First-principles data

According to DFT-r2SCAN, Nb3In (space group Pm-3n) has a density of 8.75 g/cm³, an energy above competing phases of 33 meV/atom, a cohesive energy of 5.48 eV/atom and a states at Fermi level of 1.62 per eV per atom.
At the DFT-r2SCAN level, SiTeS (space group P21/c) shows a net magnetic moment of 0.00 μB per atom.
At the DFT-r2SCAN level, a (1 0 0)-oriented surface of Er4CuS3 (space group Pm-3m) shows a surface energy of 0.83 J/m².
At the DFT-r2SCAN level, Gd24YGa7O48 (space group Cm) (remark: the magnetic order is undecided) shows a net magnetic moment of 0.00 μB per atom.
At the r²SCAN, against HSE06's band edges level, an Al-for-Si substitution in SiO2 (space group Cm) shows a defect's acceptor level, above the valence-band top of 3.09 eV and a defect's deepest level, from the nearer band edge of 3.09 eV.
At the DFT-HSE06 level, LiCa3RuO6 (space group R-3c) shows a calculated least direct gap of 2.85 eV.
At the the study of adsorption in HSE06 (starting from r²SCAN's structures) level, a (1 0 0)-oriented surface of YIr4B4 (space group P4_2/n) shows an adsorption energy of H by HSE06 of -0.44 eV, an adsorption energy of S by HSE06 of -1.396 eV and an adsorption energy of H less that of S by HSE06 of 0.96 eV.
At the HSE06+D3 level, TmGaS3 (space group Ama2) (remark: 4f levels left out) shows a calculated least direct gap of 2.83 eV and a calculated band gap with spin-orbit coupling of 2.81 eV.
According to r²SCAN+rVV10, CaSn4Te5 (space group R-3m) has a formation energy of -0.58 eV per atom.
According to DFT-r2SCAN, HfAl4C4 (space group P-3m1) has a volume of 11.7 Å³ per atom.
According to r²SCAN+rVV10, Er5In2Sb2 (space group Cmce) has an elongation of the equilibrium shape of 1.02, a flatness of the equilibrium shape of 1.232, a share of the equilibrium shape on its main form of face of 26 %, a mean surface energy of the equilibrium shape of 1.19 J/m², a formation energy of a 5 nm particle of -0.668 eV per atom and a sphericity of the equilibrium shape of 0.94.
According to r²SCAN+rVV10, Pd13Sn2 (space group P-1) has a formation energy of -0.30 eV per atom.
At the DFT-r2SCAN level, Ti4O5 (space group I4/m) shows a volume of 10.0 Å³ per atom.
According to DFT-r2SCAN, Gd2Sn (space group P6_3/mmc) has a volume of 28.3 Å³ per atom.
According to DFT-r2SCAN, rhombohedral LaCrO3 has an elongation of the equilibrium shape of 1, a flatness of the equilibrium shape of 1.035, a share of the equilibrium shape on its main form of face of 48 %, a mean surface energy of the equilibrium shape of 1.50 J/m², a formation energy of a 5 nm particle of -3.042 eV per atom and a sphericity of the equilibrium shape of 0.92.
At the r²SCAN+rVV10 level, Ba(BrO3)2 (space group Fdd2) shows a net magnetic moment of 0.00 μB per atom.
At the DFT-r2SCAN level, Nb2ReB2 (space group P4/mbm) shows a formation energy of -0.73 eV per atom.
According to DFT-r2SCAN, the (301) surface of YNi4Ge2 (space group P42/mnm) (no spin) has a work function of 3.99 eV.
According to r²SCAN+DMFT at 600 K with a fixed double counting, CaNi5 (space group P6/mmm) (double counting: fixed, kelvin: 600) has a magnetic ions' share of the states at the poorer edge of the gap by DMFT, taken as 0 if there is no gap or a wide band sets it of 0.00 %.
According to DFT-HSE06, Ba7SnNb4V4O24 (space group C2) has a calculated band gap of 2.27 eV.
At the DFT-r2SCAN level, Ca2Pd2Pb (space group Fdd2) (no spin) shows a volume of 23.7 Å³ per atom.
At the r²SCANh level, In7GaAl24P32 (space group P-43m) shows a net magnetic moment of 0.00 μB per atom.
At the DFT-r2SCAN level, AlNbO4 (space group P-42_1m) shows a shear modulus of 119 GPa and a Young's modulus of 303 GPa.
According to DFT-r2SCAN, Y2ZnAl3 (space group R-3m) has a volume of 19.8 Å³ per atom.
According to r²SCAN+rVV10, NbSi (space group Cmcm) has a calculated band gap of 0.00 eV.
At the DFT-PBEsol level, NbCoBe (space group Imma) shows a mean energy of a set of vacancies of 2.06 eV.
At the r²SCAN for the defects, against the other code's G0W0 band edges level, BaZn2O3 (space group Immm) shows a p-type doping limit above G0W0's valence-band top of 1.05 eV and a n-type doping limit below G0W0's conduction-band bottom of 0.29 eV.
According to DFT-r2SCAN, Fe3Zn (space group Pm-3m) has a volume of 12.1 Å³ per atom.
According to DFT-r2SCAN, HfTi2 (space group P6/mmm) has a density of 7.93 g/cm³, an energy above competing phases of -17 meV/atom, a cohesive energy of 5.26 eV/atom and a states at Fermi level of 0.57 per eV per atom.
At the DFT-PBEsol level, BaAl4 (space group I4/mmm) shows a volume of 22.9 Å³ per atom.
At the DFT-r2SCAN level, a (0 4 1)-oriented surface of V5C2 (space group C2/m) shows a surface energy of 2.91 J/m².
According to DFT-r2SCAN, a (0 1 0)-oriented surface of LaZrPt (space group Pnma) has a surface energy of 1.28 J/m².